Simulation summary

Compound & Space group & System & Theory & Remark & Isotropic ¹⁷⁷Hf hyperfine coupling a [MHz] & Axial ¹⁷⁷Hf hyperfine coupling b (A∥ = a + 2b) [MHz] \\
\hline
ferroelectric orthorhombic HfO2 & - & Zr–Zr complex (Zr_Hf–Zr_Hf), charge -1, spin 1/2, about C1 symmetry, nucleus: Hf with 7 O at 2.06 to 2.23 Å, 3.51 Å from the atom with the most spin & r2SCAN on HSE06 geometries & hardly checked against measurements for such a metal; the electron may be partly the host's own; the isotropic part lacks core polarization & 25.1 & -0.69 \\
HfSiO4 & I41/amd & Si on Hf's site next to a vacancy of Hf, charge -1, spin 1/2, about C1 symmetry, nucleus: Hf with 8 O at 2.08 to 2.30 Å, 4.24 Å from the atom with the most spin & r2SCAN on HSE06 geometries & the isotropic part lacks core polarization & -1.40 & 0.15 \\
ordered Hf0.5Zr0.5O2 & Pc, #7 & Y–Ga complex (Y_Zr–Ga_Hf), polar orthorhombic phase, Hf and Zr in alternate (001) planes, charge -1, spin 1/2, about C1 symmetry, nucleus: Hf with 7 O at 2.03 to 2.28 Å, 4.58 Å from the atom with the most spin & r2SCAN on HSE06 geometries & this charge is never the stable one; the isotropic part lacks core polarization & 3.95 & 1.22 \\